Computed values

| Crystal | Symmetry | Method | Result | observed |
|---|---|---|---|---|
| V6ReSb | Pm-3 | r2SCAN | density 8.93 g/cc; decomposition energy ΔEd (compound minus competing phases) 80 meV atom⁻¹; cohesive energy 4.98 eV atom⁻¹; N(EF) 0.65 per eV per atom | - |
| MnIr3 | P63/mmc | r2SCAN | density 18.88 g/cc; decomposition energy ΔEd (compound minus competing phases) 53 meV atom⁻¹; cohesive energy 6.35 eV atom⁻¹; N(EF) 0.95 per eV per atom | - |
| Zr2Ir5AlB2 | P4/mbm | PBE | density 14.25 g/cc; decomposition energy ΔEd (compound minus competing phases) 55 meV atom⁻¹; cohesive energy 7.33 eV atom⁻¹; N(EF) 0.32 per eV per atom | - |
| AgSrLiTe2 | No. 156 | r2SCAN+rVV10 | density 5.30 g/cc; decomposition energy ΔEd (compound minus competing phases) 7 meV atom⁻¹; cohesive energy 3.54 eV atom⁻¹ | - |
| NiY2BaO5 | No. 71 | r2SCAN+U+rVV10 | density 6.17 g/cc; decomposition energy ΔEd (compound minus competing phases) 9 meV atom⁻¹ | - |
| HoBi | Fm-3m | PBE | density 9.92 g/cc; decomposition energy ΔEd (compound minus competing phases) -206 meV atom⁻¹; N(EF) 0.148 per eV per atom | - |
| CsVS2O8 | No. 147 | r2SCAN+U | density 3.40 g/cc; decomposition energy ΔEd (compound minus competing phases) -49 meV atom⁻¹ | - |
| POCl5 | No. 7 | r2SCAN+D4 | density 1.97 g/cc; decomposition energy ΔEd (compound minus competing phases) 15 meV atom⁻¹ | - |
| V3MnO5 | No. 2 | r2SCAN+U | density 4.90 g/cc | - |
| V2TaH2 | No. 187 | r2SCAN | density 9.47 g/cc; decomposition energy ΔEd (compound minus competing phases) 70 meV atom⁻¹; cohesive energy 4.54 eV atom⁻¹; N(EF) 0.55 per eV per atom | - |
| manganese(II) selenide | No. 186 | r2SCAN | density 4.44 g/cc; cohesive energy 3.82 eV atom⁻¹ | MnSe (cubic, Fm-3m): density = 5.45 g/cm³ (298 K); MnSe (α, Fm-3m): cohesive energy = 697.5 kJ/mol, or 3.615 eV per atom (298 K, mass spectrometry) |
| CuBaB2O5 | No. 5 | PBE | density 4.07 g/cc; decomposition energy ΔEd (compound minus competing phases) 29 meV atom⁻¹; cohesive energy 5.92 eV atom⁻¹ | - |
| strontium sulfate | No. 63 | r2SCAN | density 3.50 g/cc; decomposition energy ΔEd (compound minus competing phases) 9 meV atom⁻¹; cohesive energy 5.10 eV atom⁻¹ | SrSO4 (Pnma): density = 3.96 g/cm³ (288 to 298 K) |
| MnNaGeO4 | No. 62 | r2SCAN+U+rVV10 | density 4.55 g/cc; decomposition energy ΔEd (compound minus competing phases) 27 meV atom⁻¹ | - |
| LiCdI3 | P-3m1 | r2SCAN+rVV10 | density 4.78 g/cc; cohesive energy 2.37 eV atom⁻¹ | - |
| Pa2MnO6 | No. 71 | r2SCAN+rVV10 | density 9.10 g/cc; cohesive energy 7.31 eV atom⁻¹ | - |
| WUB4 | No. 55 | r2SCAN | density 12.15 g/cc; decomposition energy ΔEd (compound minus competing phases) -14 meV atom⁻¹; cohesive energy 6.91 eV atom⁻¹; N(EF) 0.36 per eV per atom | - |
| Ti2Ag | I4/mmm | r2SCAN | density 6.60 g/cc; decomposition energy ΔEd (compound minus competing phases) -6 meV atom⁻¹; cohesive energy 4.12 eV atom⁻¹; N(EF) 0.54 per eV per atom | - |
| silver bismuth disulfide | No. 141 | PBE | density 6.90 g/cc; decomposition energy ΔEd (compound minus competing phases) 55 meV atom⁻¹; cohesive energy 3.00 eV atom⁻¹ | AgBiS2 (matildite, P-3m1): density = 6.9 g/cm³ |
| L21 AlMnTi2 | - | r2SCAN | density 5.07 g/cc; cohesive energy 4.30 eV atom⁻¹; N(EF) 0.17 per eV per atom | - |
| FeMnBi2O6 | No. 12 | r2SCAN+U | density 7.20 g/cc; decomposition energy ΔEd (compound minus competing phases) 16 meV atom⁻¹ | - |
| ordered BaZr0.25Ti0.75O3 | No. 160 | r2SCANh | density 6.05 g/cc; decomposition energy ΔEd (compound minus competing phases) 0 meV atom⁻¹ | - |
| MnBe2B2 | I4/mmm | r2SCAN | density 4.00 g/cc; cohesive energy 4.80 eV atom⁻¹; N(EF) 0.14 per eV per atom | - |
| BeNi3W2 | No. 194 | PBE | density 12.97 g/cc; decomposition energy ΔEd (compound minus competing phases) 78 meV atom⁻¹; cohesive energy 5.93 eV atom⁻¹; N(EF) 1.12 per eV per atom | - |